First-principles data

tetragonal YZrGe (I4/mmm) | HSE06 | N(E) within ~0.2 eV of E_F: 0.870 states/eV per atom
rhombohedral Hf2Nb2Ti3C7 (R-3m) | r2SCAN+SOC (remark: doubtful: it includes the strain energy of another functional's geometry) | formation energy per atom: -0.96 eV per atom
trigonal Hf3PdNiAuAl3 (P3), neutral Au on the Al site, 27-atom simulation cell | r2SCAN+SOC | N(E) within ~0.4 eV of E_F: 0.517 states/eV per atom
Cs2KI3 (P-3m1), (11-20) surface, 10.5 Å film | rVV10 (remark: doubtful: it includes the strain energy of another functional's geometry) | surface energy γ: 0.23 J/m^2